First-principles data

When YCuSi (P63/mmc) is calculated with DFT (PBEsol), the electron-phonon resistivity at 300 K along the direction of highest conductivity is 30.51 μΩ-cm and the resistivity anisotropy ρ_max/ρ_min is 2.56.
We ran DFT (PBEsol) on HfTiMoB2 (Amm2) and found that its electron-phonon resistivity at 300 K along the direction of highest conductivity is 11.60 μΩ-cm, its resistivity anisotropy ρ_max/ρ_min is 2.87, its phonon-limited electrical resistivity at 77 K from the Ziman formula is 1.70 μΩ-cm, its phonon-limited temperature coefficient of resistivity α (300 K) is 0.40 % per K, its Drude relaxation time at 300 K is 10.2 fs and its PBEsol plasma energy is 5.54 eV.
When ThRuBi (F-43m) is calculated with DFT (PBEsol), the electron-phonon resistivity at 300 K along the direction of highest conductivity is 135.21 μΩ-cm, the resistivity anisotropy ρ_max/ρ_min is 1.00, the phonon-limited electrical resistivity at 77 K from the Ziman formula is 28.91 μΩ-cm, the phonon-limited temperature coefficient of resistivity α (300 K) is 0.34 % per K, the Drude relaxation time at 300 K is 2.4 fs and the PBEsol plasma energy is 3.89 eV.
When Th2PbBiPo2 (P-4m2) is calculated with r2SCAN meta-GGA, the electron-phonon resistivity at 300 K along the direction of highest conductivity is 12.11 μΩ-cm, the resistivity anisotropy ρ_max/ρ_min is 32.89, the phonon contribution to the resistivity at 77 K (Ziman formula, r2SCAN meta-GGA) is 3.84 μΩ-cm, the phonon-limited (1/ρ)(dρ/dT) at T = 300 K from r2SCAN is 0.34 % per K, the r2SCAN Drude scattering time τ at 300 K is 17.0 fs and the unscreened plasma frequency ωp from the r²SCAN functional is 4.01 eV.
We ran DFT (PBEsol) on Hf2ZrN (P63/mmc) and found that its electron-phonon resistivity at 300 K along the direction of highest conductivity is 104.10 μΩ-cm, its resistivity anisotropy ρ_max/ρ_min is 2.98, its phonon-limited electrical resistivity at 77 K from the Ziman formula is 29.54 μΩ-cm, its phonon-limited temperature coefficient of resistivity α (300 K) is 0.347 % per K, its Drude relaxation time at 300 K is 2.6 fs and its PBEsol plasma energy is 3.78 eV.
We ran DFT (PBEsol) on ordered Hf0.5Zr0.5N (R-3m) and found that its electron-phonon resistivity at 300 K along the direction of highest conductivity is 12.06 μΩ-cm, its resistivity anisotropy ρ_max/ρ_min is 1.18 and its electrical resistivity of a square nanowire 8 nm wide at 300 K is 20.8 μΩ-cm.
When SrPtAs (P63/mmc) is calculated with DFT (PBEsol), the electron-phonon resistivity at 300 K along the direction of highest conductivity is 35.21 μΩ-cm, the resistivity anisotropy ρ_max/ρ_min is 10.15, the phonon-limited electrical resistivity at 77 K from the Ziman formula is 10.77 μΩ-cm, the phonon-limited temperature coefficient of resistivity α (300 K) is 0.34 % per K, the Drude relaxation time at 300 K is 4.4 fs and the PBEsol plasma energy is 4.72 eV.
When eta-Ti3N2 is calculated with r2SCAN meta-GGA, the electron-phonon resistivity at 300 K along the direction of highest conductivity is 30.42 μΩ-cm, the resistivity anisotropy ρ_max/ρ_min is 1.69, the phonon contribution to the resistivity at 77 K (Ziman formula, r2SCAN meta-GGA) is 2.53 μΩ-cm, the phonon-limited (1/ρ)(dρ/dT) at T = 300 K from r2SCAN is 0.46 % per K, the r2SCAN Drude scattering time τ at 300 K is 14.5 fs and the unscreened plasma frequency ωp from the r²SCAN functional is 2.84 eV.